baddeleyite (O2Zr), complex formed by a Cl dopant on an O site and a La dopant on a Zr site, charge -1, spin 1/2, on the O site with 3 Zr at a mean 2.09 Å, about C1 symmetry, nucleus: Zr with 6 O at 2.05 to 2.30 Å and 1 Cl at 2.49 Å, with the most spin / PBEsol on HSE06 geometries (remark: hardly checked against measurements for such a metal; much of the isotropic part may be the PAW potential's error; the isotropic part is numerically unsure by about 3 MHz; the orbital term is left out, and may be large; the isotropic part lacks core polarization) / isotropic hyperfine parameter a for zirconium-91 35.8 MHz